Relaxed structures from a DFT study of Ge on S's site in Zn4SeS3 (P-43m)

They can include metastable forms and reference structures, such as a clean host or a free molecule. Learned potentials proposed many of the starting structures, and made any amorphous part.

A periodic cell (GeS17Se6Zn24, charge -2), relaxed in r2SCAN:
48
Lattice="-5.4591 -5.4591 5.4591 -5.4591 5.4591 5.4591 -5.4591 0 -10.9182" pbc="T T T"
Zn -6.845 -1.38 -9.53
Zn -6.826 1.4 -6.904
Zn -9.529 -1.423 -6.819
S -8.161 -2.752 -5.486
Se -5.479 -0.069 -5.41
S -8.213 2.705 -5.442
Zn -9.522 1.398 -4.054
Zn -9.548 -4.057 -4.028
Zn -12.276 -1.423 -4.037
Zn -6.905 -1.425 -4.029
Ge -10.916 -2.742 -2.736
S -5.487 -2.727 -2.673
S -8.158 0.048 -2.709
S -2.731 -0.024 -2.732
S -10.916 2.737 -2.735
Zn -6.914 -4.077 -1.387
Zn -14.924 -1.425 -1.441
Zn -9.56 -1.425 -1.43
Zn -4.074 -1.393 -1.384
Zn -12.308 1.402 -1.411
Zn -6.838 1.43 -1.427
Zn -9.525 4.079 -1.402
Se -5.468 0.011 0.003
Se -10.901 0.051 0.035
S -8.179 2.731 0.006
S -8.153 -2.719 0.053
Zn -12.305 -1.423 1.349
Zn -9.514 -4.087 1.357
Zn -6.859 -1.392 1.428
Zn -9.551 1.443 1.424
Zn -4.004 1.384 1.381
Zn -6.843 4.069 1.382
S -10.886 -2.732 2.693
S -13.602 -0.068 2.72
S -2.773 -0.071 2.725
S -8.188 0.04 2.725
S -5.43 2.731 2.668
S -5.489 -2.731 2.756
Zn -9.519 -1.394 4.024
Zn -6.825 1.442 4.028
Zn -6.864 -4.085 4.091
S -8.223 -2.719 5.397
Se -10.909 0.009 5.448
Se -5.472 0.052 5.414
S -8.195 2.728 5.448
Se -5.433 5.393 5.396
Zn -9.539 1.427 6.879
S -8.211 0.052 8.161

A periodic cell (GeS17Se6Zn24, atomic moments summing to 1.2 μB), relaxed in r2SCAN:
48
Lattice="-5.4591 -5.4591 5.4591 -5.4591 5.4591 5.4591 -5.4591 0 -10.9182" pbc="T T T"
Zn -6.866 -1.386 -9.505
Zn -7.046 1.415 -6.881
Zn -9.551 -1.44 -6.816
S -8.1 -2.719 -5.5
Se -5.463 0.058 -5.535
Se -10.916 -5.399 -5.394
Se -10.963 -0.058 -5.405
S -8.27 2.738 -5.431
Zn -9.324 -4.045 -4.052
Zn -6.799 -1.373 -4.094
Zn -9.554 1.38 -4.042
S -8.111 0.044 -2.771
Ge -10.912 -2.738 -2.738
S -2.73 -0.012 -2.735
S -10.916 2.74 -2.735
Zn -6.821 -4.069 -1.408
Zn -9.317 -1.409 -1.422
Zn -4.057 -1.405 -1.405
Zn -12.277 1.38 -1.429
Zn -6.831 1.437 -1.406
Zn -9.509 4.076 -1.425
Se -10.87 -0.057 -0.064
S -8.111 -2.752 0.032
Se -5.473 -0.009 -0.012
S -8.188 2.739 -0.015
Zn -12.281 -1.443 1.347
Zn -9.501 -4.072 1.376
Zn -6.843 -1.388 1.434
Zn -9.518 1.387 1.367
Zn -4.095 1.388 1.4
Zn -6.86 4.052 1.399
S -10.892 -2.74 2.695
S -13.556 -0.053 2.719
S -2.815 -0.052 2.729
S -8.19 0.014 2.727
S -10.899 2.725 2.704
S -5.474 2.723 2.746
S -5.484 -2.738 2.756
Zn -9.536 -1.39 4.023
Zn -6.878 -4.07 4.074
Zn -6.859 1.388 4.084
Zn -4.117 4.087 4.087
S -8.264 -2.753 5.421
Se -10.905 -0.008 5.464
S -8.189 2.738 5.463
Zn -7.056 -1.411 6.878
Zn -9.545 1.438 6.859
S -8.263 0.043 8.221

A periodic cell (GeS17Se6Zn24, charge +2), relaxed in r2SCAN:
48
Lattice="-5.4591 -5.4591 5.4591 -5.4591 5.4591 5.4591 -5.4591 0 -10.9182" pbc="T T T"
Zn -7.258 1.385 -6.898
Zn -9.639 4.162 -6.708
Se -5.4 0.215 -5.733
S -7.973 -2.67 -5.576
S -8.296 2.762 -5.423
Se -10.984 -0.17 -5.275
Se -11.016 -5.189 -5.128
Zn -6.685 -1.293 -4.2
Zn -8.906 -3.988 -4.026
Zn -9.566 1.372 -4.032
Ge -10.969 -3.276 -3.096
S -8.048 0.051 -2.849
S -10.885 2.766 -2.766
S -2.741 -0.017 -2.731
S -13.765 0.054 -2.601
Zn -12.188 1.379 -1.481
Zn -9.449 4.075 -1.468
Zn -4.064 -1.403 -1.391
Zn -6.793 1.455 -1.418
Zn -9.037 -1.166 -1.233
Se -10.828 -0.089 -0.12
S -8.058 -2.774 -0.014
Se -5.498 -0.014 -0.006
S -8.179 2.737 -0.038
Zn -12.187 -1.501 1.316
Zn -9.456 -4.061 1.356
Zn -9.476 1.383 1.363
Zn -6.872 4.04 1.412
Zn -6.821 -1.404 1.451
Zn -1.497 -1.404 1.479
Zn -4.227 1.41 1.465
S -10.867 2.767 2.637
S -10.841 -2.763 2.678
S -13.404 -0.104 2.712
S -8.175 -0.003 2.737
S -5.522 -2.775 2.801
S -2.961 -0.087 2.75
S -5.522 2.77 2.878
Zn -9.56 -1.364 4.015
Zn -12.166 1.397 4.026
Zn -6.962 -4.057 4.091
Zn -4.154 -1.502 4.145
Zn -6.892 1.343 4.153
S -8.359 -2.771 5.468
Se -10.893 -0.018 5.498
S -8.206 2.728 5.501
Zn -7.295 -1.31 6.819
Zn -9.576 1.444 6.887

A periodic cell (GeS17Se6Zn24, charge +2, atomic moments summing to 1.2 μB), relaxed in r2SCAN:
48
Lattice="-5.4591 -5.4591 5.4591 -5.4591 5.4591 5.4591 -5.4591 0 -10.9182" pbc="T T T"
Zn -7.071 1.222 -6.749
S -8.055 -2.676 -5.537
Se -5.404 0.038 -5.499
S -8.218 2.747 -5.451
Se -10.942 -0.009 -5.422
Se -11.016 -5.261 -5.254
Zn -8.997 -4.217 -4.213
Zn -6.748 -1.385 -4.067
Zn -9.539 1.407 -4.048
Ge -11.192 -3.301 -3.308
S -8.106 0.041 -2.795
S -10.883 2.768 -2.755
S -13.681 0.033 -2.688
S -2.733 -0.011 -2.716
Zn -12.228 1.409 -1.476
Zn -14.981 -1.37 -1.376
Zn -4.057 -1.38 -1.367
Zn -6.811 1.445 -1.397
Zn -9.486 4.049 -1.403
Zn -9.084 -1.082 -1.105
S -8.111 -2.764 0.025
Se -10.901 -0.018 -0.033
Se -5.481 0.005 0.016
S -8.172 2.732 -0.006
Zn -9.482 -4.059 1.415
Zn -12.231 -1.483 1.375
Zn -9.49 1.412 1.397
Zn -4.164 1.435 1.445
Zn -6.874 4.068 1.405
Zn -6.83 -1.387 1.453
Zn -1.469 -1.422 1.469
S -10.87 -2.746 2.716
S -2.872 -0.051 2.739
S -8.18 0.018 2.734
S -10.873 2.741 2.725
S -5.491 -2.757 2.764
S -13.493 -0.083 2.766
S -5.498 2.789 2.811
Zn -6.952 -4.016 4.04
Zn -9.563 -1.336 4.015
Zn -4.148 -1.456 4.105
Zn -12.22 1.415 4.061
Zn -6.891 1.414 4.091
S -8.328 -2.742 5.426
Se -10.91 0 5.491
S -8.197 2.743 5.491
Zn -7.104 -1.29 6.706
Zn -9.547 1.431 6.868

A periodic cell (GeS17Se6Zn24, charge +4), relaxed in r2SCAN:
48
Lattice="-5.4591 -5.4591 5.4591 -5.4591 5.4591 5.4591 -5.4591 0 -10.9182" pbc="T T T"
Zn -7.241 0.922 -6.544
S -8.143 -2.687 -5.462
Se -10.856 -0.005 -5.495
Se -5.388 0.019 -5.476
S -8.164 2.805 -5.534
Zn -9.155 -4.378 -4.375
Zn -6.732 -1.426 -4.062
Zn -9.64 1.283 -3.903
S -8.08 0.036 -2.793
S -2.72 -0.034 -2.75
S -10.889 2.78 -2.764
S -5.409 2.69 -2.746
S -13.588 -0.098 -2.623
Ge -12.011 -1.715 -1.694
Zn -4.03 -1.401 -1.414
Zn -6.771 1.428 -1.376
Zn -12.276 1.569 -1.436
Zn -9.499 4.048 -1.407
Zn -8.95 -1.054 -1.047
Se -10.948 -0.064 -0.075
S -8.096 -2.791 0.034
Se -5.441 -0.038 -0.019
S -8.19 2.705 -0.049
Zn -9.466 -4.068 1.429
Zn -6.787 -1.401 1.425
Zn -4.114 1.394 1.382
Zn -6.893 4.058 1.364
Zn -9.344 1.502 1.518
Zn -12.274 -1.441 1.566
S -5.462 -2.782 2.738
S -2.806 -0.067 2.674
S -8.16 -0.041 2.722
S -10.876 2.695 2.718
S -5.505 2.705 2.671
S -13.602 -0.01 2.76
Zn -6.894 -4.082 3.999
Zn -4.088 -1.491 4.011
Zn -9.526 -1.415 4.006
Zn -6.848 1.396 4.016
Zn -4.326 4.042 4.05
Zn -12.228 1.384 4.056
S -8.24 -2.795 5.405
S -8.144 2.714 5.433
Se -5.517 -5.405 5.497
Se -10.89 -0.058 5.451
Zn -7.248 -1.069 6.375
Zn -9.666 1.561 6.665
Zn -6.876 4.04 6.842

A periodic cell (GeS17Se6Zn24, charge -1, atomic moments summing to 0.6 μB), relaxed in r2SCAN with forces of up to 0.11 eV/Å left:
48
Lattice="-5.4591 -5.4591 5.4591 -5.4591 5.4591 5.4591 -5.4591 0 -10.9182" pbc="T T T"
Zn -6.854 -1.364 -9.499
Zn -9.513 -1.397 -6.836
Zn -6.94 1.506 -6.809
S -8.089 -2.718 -5.541
Se -5.476 0.011 -5.474
S -8.282 2.743 -5.39
Zn -9.443 -3.959 -4.131
Zn -6.849 -1.389 -4.059
Zn -9.548 1.358 -4.021
S -5.466 2.719 -2.769
Ge -10.904 -2.729 -2.734
S -5.462 -2.727 -2.716
S -8.172 -0.008 -2.709
S -2.729 -0.033 -2.736
S -10.915 2.736 -2.736
Zn -6.866 -4.073 -1.405
Zn -4.059 -1.408 -1.387
Zn -12.28 1.358 -1.447
Zn -6.859 1.409 -1.423
Zn -9.519 4.098 -1.431
Zn -9.44 -1.506 -1.331
Se -16.36 0.003 -0.005
Se -10.88 -0.005 -0.003
Se -5.472 -0.004 -0.004
S -8.195 2.741 -0.025
S -8.101 -2.76 0.092
Zn -9.514 -4.086 1.388
Zn -12.319 -1.396 1.371
Zn -9.528 1.426 1.391
Zn -4.054 1.382 1.394
Zn -6.856 4.05 1.379
Zn -6.825 -1.39 1.456
S -13.622 0.003 2.7
S -8.188 0.029 2.727
S -2.753 0.002 2.745
S -5.457 2.724 2.707
S -5.449 -2.739 2.761
Zn -9.551 -1.39 3.999
Zn -6.863 -4.086 4.059
Zn -6.846 1.419 4.069
S -8.273 -2.762 5.361
Se -10.905 -0.002 5.453
Se -5.492 -0.016 5.463
S -8.181 2.739 5.476
Zn -6.941 -1.515 6.797
Zn -9.518 1.408 6.876
S -8.201 -0.008 8.16
Zn -9.527 -1.395 9.504

A periodic cell (GeS17Se6Zn24, charge +1, atomic moments summing to 0.6 μB), relaxed in r2SCAN:
48
Lattice="-5.4591 -5.4591 5.4591 -5.4591 5.4591 5.4591 -5.4591 0 -10.9182" pbc="T T T"
Zn -6.883 -1.39 -9.477
Zn -7.183 1.483 -6.91
Zn -9.554 -1.458 -6.803
Se -5.433 0.194 -5.683
S -8.049 -2.702 -5.529
Se -10.952 -5.379 -5.362
S -8.313 2.759 -5.407
Se -10.968 -0.188 -5.267
Zn -6.755 -1.307 -4.165
Zn -9.267 -4.054 -4.13
Zn -9.558 1.36 -4.01
S -8.079 0.039 -2.788
Ge -10.809 -2.748 -2.722
S -2.736 -0.01 -2.746
S -10.909 2.742 -2.737
Zn -9.477 4.092 -1.469
Zn -9.242 -1.373 -1.369
Zn -4.041 -1.413 -1.406
Zn -12.246 1.36 -1.442
Zn -6.819 1.445 -1.412
Se -10.842 -0.06 -0.069
S -8.064 -2.757 0.026
Se -5.483 -0.026 -0.028
S -8.187 2.752 -0.039
Zn -12.262 -1.44 1.341
Zn -9.473 -4.051 1.362
Zn -6.823 -1.388 1.446
Zn -9.481 1.399 1.365
Zn -4.168 1.377 1.409
Zn -6.865 4.038 1.407
S -10.881 2.766 2.65
S -10.886 -2.745 2.681
S -13.527 -0.024 2.691
S -8.182 -0.002 2.738
S -2.856 -0.041 2.73
S -5.479 -2.746 2.77
S -5.511 2.692 2.8
Zn -9.553 -1.387 4.016
Zn -12.229 1.41 4.02
Zn -6.892 -4.073 4.064
Zn -4.183 4.091 4.118
Zn -6.883 1.328 4.153
S -8.314 -2.793 5.421
Se -10.908 -0.015 5.469
S -8.189 2.725 5.493
Zn -7.218 -1.469 6.906
Zn -9.555 1.422 6.87
S -8.287 0.024 8.266

A periodic cell (GeS17Se6Zn24, charge +1, atomic moments summing to 1.8 μB), relaxed in r2SCAN:
48
Lattice="-5.4591 -5.4591 5.4591 -5.4591 5.4591 5.4591 -5.4591 0 -10.9182" pbc="T T T"
Zn -7.007 1.269 -6.744
S -8.153 -2.716 -5.481
Se -5.424 -0.005 -5.465
S -8.221 2.738 -5.449
Zn -9.365 -4.188 -4.183
Zn -6.827 -1.408 -4.057
Zn -9.535 1.4 -4.039
S -8.144 0.024 -2.757
Ge -10.917 -2.726 -2.733
S -2.728 -0.008 -2.734
S -10.915 2.735 -2.736
Zn -6.828 -4.057 -1.409
Zn -4.052 -1.399 -1.4
Zn -12.297 1.403 -1.43
Zn -6.827 1.42 -1.396
Zn -9.503 4.042 -1.414
Zn -9.353 -1.277 -1.287
S -8.146 -2.743 0.016
Se -10.923 0.005 -0.002
Se -5.456 -0.006 -0.006
Se -0.029 -0.006 -0.004
S -8.181 2.725 -0.012
Zn -9.495 -4.057 1.404
Zn -12.29 -1.435 1.389
Zn -6.839 -1.383 1.42
Zn -9.499 1.411 1.399
Zn -4.088 1.401 1.403
Zn -6.866 4.06 1.392
S -10.899 -2.738 2.712
S -5.474 -2.739 2.738
S -13.604 -0.03 2.733
S -8.189 0.002 2.725
S -2.769 -0.029 2.718
S -10.904 2.729 2.723
S -5.475 2.726 2.726
Zn -6.879 -4.058 4.048
Zn -9.537 -1.385 4.033
Zn -4.089 4.049 4.046
Zn -4.086 -1.432 4.059
Zn -6.878 1.409 4.054
S -8.229 -2.744 5.435
Se -10.919 -0.007 5.456
Se -5.451 0.004 5.452
S -8.192 2.727 5.461
Zn -7.023 -1.277 6.738
Zn -9.549 1.421 6.845
Zn -6.871 4.043 6.866
S -8.231 0.026 8.205

A periodic cell (GeS17Se6Zn24, charge +4), relaxed in r2SCAN with forces of up to 0.19 eV/Å left:
48
Lattice="-5.4591 -5.4591 5.4591 -5.4591 5.4591 5.4591 -5.4591 0 -10.9182" pbc="T T T"
Se -5.442 -0.004 -10.826
S -8.217 -0.075 -8.125
Zn -9.509 -1.464 -6.76
Zn -9.572 3.985 -6.79
Zn -7.15 1.042 -6.492
Se -5.351 -0.027 -5.463
S -8.089 -2.753 -5.438
S -8.233 2.68 -5.396
Se -11.011 -0.17 -5.263
Zn -9.073 -4.426 -4.301
Zn -6.711 -1.44 -4.028
Zn -9.521 1.347 -3.956
Zn -12.266 4.028 -3.953
Ge -11.903 -1.863 -3.58
S -5.446 2.575 -2.754
S -13.554 -0.141 -2.699
S -8.114 -0.062 -2.749
S -2.666 -0.043 -2.674
S -10.86 2.709 -2.692
Zn -6.765 -4.033 -1.43
Zn -4.01 -1.411 -1.355
Zn -12.185 1.411 -1.376
Zn -9.449 3.995 -1.373
Zn -6.827 1.333 -1.343
Zn -9.091 -1.164 -1.05
Se -10.906 -0.1 0.01
Se -5.398 -0.027 0.045
S -8.139 2.675 0.025
S -8.058 -2.816 0.073
Zn -9.424 -4.135 1.428
Zn -12.266 -1.529 1.43
Zn -6.79 -1.399 1.443
Zn -9.502 1.381 1.39
Zn -4.083 1.349 1.501
Zn -6.864 3.947 1.489
S -13.509 -0.088 2.808
S -8.159 -0.023 2.759
S -10.817 2.702 2.761
S -5.453 2.658 2.817
S -5.492 -2.712 2.867
Zn -9.693 -1.374 3.782
Zn -6.818 -4.133 4.089
Zn -6.855 1.375 4.107
Se -10.857 -0.059 5.535
S -8.134 2.707 5.537
S -8.076 -2.731 5.649
Zn -8.408 -0.44 5.913
Zn -9.641 1.65 6.898

A periodic cell (GeS17Se6Zn24, charge +3, atomic moments summing to 0.6 μB), relaxed in r2SCAN:
48
Lattice="-5.4591 -5.4591 5.4591 -5.4591 5.4591 5.4591 -5.4591 0 -10.9182" pbc="T T T"
Se -5.51 -0.001 -10.764
Zn -9.468 4.009 -6.854
Zn -7.067 1.174 -6.765
Zn -9.625 -1.524 -6.749
S -8.061 -2.655 -5.476
Se -5.395 0.061 -5.499
S -8.166 2.727 -5.469
Se -10.897 0.045 -5.421
Zn -9.057 -4.231 -4.276
Zn -6.729 -1.346 -4.039
Zn -9.499 1.446 -4.018
Ge -11.516 -3.491 -3.627
S -8.091 0.068 -2.773
S -2.746 0.007 -2.723
S -10.868 2.766 -2.726
S -13.748 0.148 -2.592
Zn -6.769 -4.028 -1.405
Zn -4.063 -1.365 -1.373
Zn -12.206 1.462 -1.405
Zn -6.812 1.475 -1.375
Zn -9.483 4.079 -1.398
Zn -9.102 -1.051 -1.11
S -8.106 -2.73 0.003
Se -10.897 -0.008 -0.011
Se -5.445 0.05 0.015
S -8.169 2.764 -0.008
Zn -9.463 -4.027 1.384
Zn -12.257 -1.456 1.375
Zn -6.814 -1.37 1.414
Zn -9.494 1.46 1.381
Zn -6.885 4.068 1.414
Zn -4.16 1.347 1.564
S -10.862 -2.735 2.713
S -8.127 0.065 2.706
S -10.865 2.755 2.736
S -5.532 -2.733 2.789
S -2.886 -0.165 2.804
S -13.539 -0.031 2.751
S -5.478 2.795 2.792
Zn -9.755 -1.077 3.755
Zn -6.854 -4.13 4.01
Zn -6.858 1.457 4.095
Se -10.889 -0.001 5.516
S -8.218 2.733 5.475
S -7.881 -2.91 5.874
Zn -7.275 -0.831 6.609
Zn -9.586 1.505 6.883
Zn -6.955 3.952 6.957

A periodic cell (GeS17Se6Zn24, charge +2), relaxed in r2SCAN with forces of up to 0.13 eV/Å left:
48
Lattice="-5.4591 -5.4591 5.4591 -5.4591 5.4591 5.4591 -5.4591 0 -10.9182" pbc="T T T"
Zn -7.304 1.363 -6.91
Zn -9.636 4.123 -6.737
Se -5.392 0.181 -5.768
S -7.992 -2.691 -5.589
S -8.307 2.735 -5.425
Se -10.984 -0.155 -5.336
Se -11.008 -5.237 -5.134
Zn -6.689 -1.322 -4.219
Zn -8.924 -4.043 -4.066
Zn -9.577 1.352 -4.041
Ge -10.959 -3.387 -2.974
S -8.051 0.028 -2.873
S -10.896 2.741 -2.775
S -2.735 -0.037 -2.744
Zn -12.201 1.362 -1.488
Zn -9.431 4.033 -1.494
Zn -4.056 -1.424 -1.413
Zn -6.794 1.42 -1.437
Zn -9.037 -1.191 -1.255
Se -10.837 -0.116 -0.132
S -8.165 2.711 -0.054
S -8.05 -2.801 -0.037
Se -5.491 -0.04 -0.022
Zn -9.444 -4.094 1.326
Zn -12.189 -1.542 1.303
Zn -9.473 1.355 1.334
Zn -6.831 -1.423 1.435
Zn -6.87 4.026 1.394
Zn -1.506 -1.436 1.463
Zn -4.218 1.381 1.454
S -10.856 2.745 2.609
S -10.835 -2.806 2.658
S -13.394 -0.14 2.69
S -2.979 -0.139 2.739
S -8.185 -0.026 2.718
S -5.545 -2.815 2.773
S -5.521 2.749 2.845
Zn -9.556 -1.408 3.991
Zn -12.161 1.379 3.994
Zn -6.95 -4.098 4.097
Zn -4.182 -1.548 4.119
Zn -6.899 1.336 4.114
S -8.351 -2.802 5.46
Se -10.892 -0.045 5.467
S -8.214 2.702 5.48
Zn -7.34 -1.23 6.71
Zn -9.585 1.422 6.865
S -8.312 0.04 8.302

A periodic cell (GeS17Se6Zn24, charge +2), relaxed in r2SCAN:
48
Lattice="-5.4591 -5.4591 5.4591 -5.4591 5.4591 5.4591 -5.4591 0 -10.9182" pbc="T T T"
Zn -7.372 1.363 -6.909
Se -5.445 0.183 -5.784
S -8.059 -2.716 -5.577
S -8.364 2.735 -5.414
Se -11.047 -0.177 -5.31
Se -11.062 -5.235 -5.123
Zn -6.753 -1.329 -4.236
Zn -8.993 -4.051 -4.039
Zn -9.635 1.341 -4.039
Ge -11.004 -3.368 -2.931
S -8.108 0.011 -2.876
S -5.43 2.64 -2.808
S -10.956 2.729 -2.771
S -2.781 -0.046 -2.744
Zn -12.256 1.343 -1.484
Zn -9.482 4.025 -1.501
Zn -4.11 -1.443 -1.424
Zn -6.852 1.411 -1.442
Zn -9.118 -1.254 -1.301
Se -10.886 -0.148 -0.158
S -8.229 2.696 -0.057
S -8.1 -2.815 -0.041
Se -5.55 -0.057 -0.037
Zn -9.495 -4.108 1.323
Zn -12.231 -1.542 1.301
Zn -9.531 1.328 1.327
Zn -6.88 -1.431 1.427
Zn -6.924 4.01 1.389
Zn -1.565 -1.439 1.473
Zn -4.295 1.357 1.454
S -10.914 2.735 2.593
S -13.44 -0.14 2.697
S -3.041 -0.141 2.748
S -8.237 -0.04 2.72
S -5.599 -2.823 2.778
S -5.575 2.743 2.854
Zn -9.62 -1.416 3.994
Zn -12.193 1.368 4.001
Zn -7.014 -4.092 4.107
Zn -4.24 -1.56 4.133
Zn -6.947 1.321 4.125
Zn -4.243 4.123 4.205
S -8.422 -2.811 5.469
Se -10.939 -0.057 5.477
S -8.265 2.695 5.483
Zn -7.391 -1.268 6.737
Zn -9.634 1.409 6.874
S -8.368 0.021 8.312

A periodic cell (GeS17Se6Zn24, charge +1, atomic moments summing to 0.6 μB), relaxed in r2SCAN:
48
Lattice="-5.4591 -5.4591 5.4591 -5.4591 5.4591 5.4591 -5.4591 0 -10.9182" pbc="T T T"
Zn -7.241 1.508 -6.937
Se -5.442 0.206 -5.696
S -8.085 -2.71 -5.505
Se -10.955 -5.381 -5.359
S -8.34 2.761 -5.389
Se -10.973 -0.139 -5.308
Zn -6.781 -1.301 -4.173
Zn -9.277 -4.08 -4.094
Zn -9.589 1.383 -3.996
S -5.439 -2.687 -2.818
S -8.1 0.047 -2.801
S -2.747 -0.012 -2.745
S -10.94 2.754 -2.723
Ge -10.813 -2.907 -2.585
Zn -9.485 4.086 -1.459
Zn -9.267 -1.356 -1.388
Zn -4.061 -1.414 -1.412
Zn -12.264 1.377 -1.419
Zn -6.833 1.446 -1.415
Se -10.858 -0.061 -0.068
S -8.081 -2.749 0.014
Se -5.497 -0.023 -0.032
S -8.199 2.746 -0.033
Zn -12.26 -1.454 1.337
Zn -9.477 -4.056 1.354
Zn -6.842 -1.386 1.44
Zn -1.448 -1.381 1.437
Zn -9.502 1.393 1.368
Zn -4.18 1.368 1.419
Zn -6.877 4.043 1.403
S -10.885 -2.754 2.681
S -2.893 -0.065 2.74
S -13.517 -0.049 2.697
S -8.197 -0.001 2.739
S -5.507 -2.754 2.765
S -5.522 2.701 2.788
Zn -9.557 -1.396 4.02
Zn -12.236 1.414 4.022
Zn -6.901 -4.083 4.067
Zn -4.122 -1.479 4.114
Zn -6.895 1.347 4.136
Zn -4.197 4.084 4.124
S -8.309 -2.796 5.443
Se -10.913 -0.015 5.468
S -8.208 2.728 5.489
Zn -7.242 -1.339 6.808
Zn -9.569 1.425 6.873
S -8.295 0.027 8.281

A periodic cell (GeS17Se6Zn24, charge +1, atomic moments summing to 0.6 μB), relaxed in r2SCAN:
48
Lattice="-5.4591 -5.4591 5.4591 -5.4591 5.4591 5.4591 -5.4591 0 -10.9182" pbc="T T T"
Zn -7.116 1.358 -6.858
S -8.07 -2.729 -5.564
Se -5.456 0.051 -5.583
S -8.313 2.727 -5.456
Se -10.965 -5.297 -5.282
Zn -6.764 -1.407 -4.153
Zn -9.603 1.36 -4.084
Zn -9.164 -3.998 -4.025
Ge -11.052 -2.962 -2.972
S -8.121 0.006 -2.852
S -10.927 2.732 -2.779
S -5.441 2.684 -2.794
S -2.745 -0.037 -2.748
Zn -12.285 1.366 -1.509
Zn -9.511 4.051 -1.465
Zn -4.075 -1.429 -1.427
Zn -6.842 1.407 -1.444
Zn -9.137 -1.263 -1.279
Se -10.912 -0.126 -0.146
S -8.206 2.705 -0.058
S -8.109 -2.817 -0.013
Se -5.499 -0.034 -0.034
Zn -12.29 -1.506 1.323
Zn -9.521 1.344 1.315
Zn -9.513 -4.108 1.368
Zn -6.851 -1.419 1.415
Zn -1.464 -1.397 1.415
Zn -4.162 1.391 1.405
Zn -6.891 4.023 1.378
S -5.518 -2.774 2.742
S -13.522 -0.096 2.692
S -2.881 -0.07 2.723
S -8.213 -0.019 2.689
S -10.894 2.692 2.654
S -5.509 2.744 2.774
Zn -9.572 -1.398 3.989
Zn -12.243 1.347 4.003
Zn -6.927 -4.081 4.061
Zn -4.142 -1.478 4.09
Zn -6.902 1.371 4.058
Zn -4.167 4.129 4.123
S -8.328 -2.776 5.399
Se -5.549 -0.085 5.493
Se -10.923 -0.038 5.456
S -8.21 2.723 5.453
Zn -7.147 -1.39 6.812
Zn -9.576 1.424 6.834
S -8.306 0.025 8.211

A periodic cell (GeS17Se6Zn24, charge +2), relaxed in r2SCAN with forces of up to 0.11 eV/Å left:
48
Lattice="-5.4591 -5.4591 5.4591 -5.4591 5.4591 5.4591 -5.4591 0 -10.9182" pbc="T T T"
Zn -6.911 -1.367 -9.396
Zn -7.094 1.501 -6.929
Zn -9.528 -1.517 -6.717
Zn -9.703 4.149 -6.657
Se -5.425 0.165 -5.673
S -7.955 -2.744 -5.521
S -8.335 2.713 -5.424
Se -10.996 -5.24 -5.194
Se -10.9 -0.556 -4.883
Zn -6.663 -1.331 -4.181
Zn -9.107 -4.072 -4.092
Zn -9.512 1.304 -3.966
Ge -10.823 -2.454 -3.047
S -7.963 0.034 -2.794
S -10.894 2.715 -2.759
S -2.739 -0.014 -2.705
Zn -12.225 1.33 -1.487
Zn -9.487 4.066 -1.452
Zn -4.068 -1.416 -1.396
Zn -6.775 1.462 -1.385
Zn -9.028 -1.338 -1.347
Se -10.855 -0.21 -0.204
S -8.046 -2.814 0.031
Se -5.502 -0.047 0.005
S -8.191 2.723 -0.032
Zn -12.283 -1.502 1.321
Zn -9.51 1.325 1.29
Zn -9.49 -4.091 1.373
Zn -6.9 4.045 1.414
Zn -6.834 -1.415 1.457
Zn -4.213 1.333 1.481
S -10.846 2.706 2.639
S -10.881 -2.749 2.669
S -13.49 -0.071 2.715
S -8.226 -0.033 2.727
S -5.513 -2.719 2.84
S -2.884 -0.037 2.823
S -5.525 2.741 2.852
Zn -9.605 -1.391 4.035
Zn -12.195 1.384 4.014
Zn -7.143 1.554 3.951
Zn -6.934 -4.053 4.106
S -8.43 -2.831 5.436
Se -10.923 -0.025 5.501
S -8.223 2.748 5.56
Zn -9.636 1.445 6.914
Zn -7.533 -1.487 6.987
S -8.412 0.069 8.344

A periodic cell (GeS17Se6Zn24, charge +2), relaxed in r2SCAN:
48
Lattice="-5.4591 -5.4591 5.4591 -5.4591 5.4591 5.4591 -5.4591 0 -10.9182" pbc="T T T"
Zn -6.859 -1.375 -9.444
S -8.208 0.009 -8.152
Zn -9.572 3.943 -6.756
Zn -7.089 1.464 -6.722
Se -10.878 0.014 -5.486
Se -5.501 0.061 -5.508
S -8.161 -2.706 -5.446
S -8.394 2.685 -5.221
Zn -9.192 -4.358 -4.324
Zn -6.772 -1.377 -4.053
Zn -9.634 1.329 -3.866
S -2.741 0.012 -2.793
S -8.036 0.094 -2.745
S -10.981 2.73 -2.647
S -13.259 -0.441 -2.502
Ge -11.435 -2.023 -2.085
Zn -4.039 -1.376 -1.456
Zn -9.242 -1.272 -1.472
Zn -6.816 -4.047 -1.387
Zn -12.243 1.402 -1.297
Zn -6.773 1.453 -1.343
Zn -9.566 4.06 -1.347
S -8.165 -2.717 -0.024
Se -5.429 -0.028 -0.005
Se -0.035 0.023 0.008
S -8.197 2.722 -0.002
Se -10.945 -0.132 0.079
Zn -9.538 -4.046 1.346
Zn -6.859 -1.375 1.38
Zn -9.458 1.381 1.418
Zn -4.088 1.361 1.433
Zn -6.88 4.05 1.403
Zn -12.401 -1.493 1.514
S -10.889 -2.736 2.723
S -5.469 -2.722 2.74
S -8.15 0.002 2.737
S -10.887 2.697 2.711
S -5.451 2.744 2.71
S -13.648 -0.005 2.811
Zn -6.872 -4.096 3.986
Zn -9.527 -1.39 3.974
Zn -4.045 -1.424 4.038
Zn -6.826 1.426 4.021
S -8.27 -2.824 5.365
S -8.129 2.776 5.436
Se -10.888 -0.039 5.462
Zn -7.247 -1.107 6.315
Zn -9.767 1.712 6.558
